First-principles data

| Crystal | Symmetry | System | Functional | Result |
|---|---|---|---|---|
| Ni4YLuSi4 | C2/m | -0.75% (001) biaxial strain | GGA-PBEsol | D(E) averaged from about 0.2 eV below to about 0.2 eV above EF 0.592 states/eV per atom; elastic strain energy 1.517 meV atom⁻¹; mean biaxial stress (tension positive) -2.284 GPa |
| Ga2NP | R3m | -2.4% uniaxial strain along [0001] | GGA-PBEsol | D(E) averaged from about 0.2 eV below to about 0.2 eV above EF 0.065 states/eV per atom; elastic strain energy 6.412 meV atom⁻¹; applied uniaxial stress (σ > 0 for tension) -5.496 GPa |
| PtWS4 | P2/m | - | r²SCAN | D(E) averaged from about 0.2 eV below to about 0.2 eV above EF 0.436 states/eV per atom |
| LaB6 | Pm-3m | -3% biaxial strain in the (111) plane | rSCAN | D(E) averaged from about 0.2 eV below to about 0.2 eV above EF 0.110 states/eV per atom |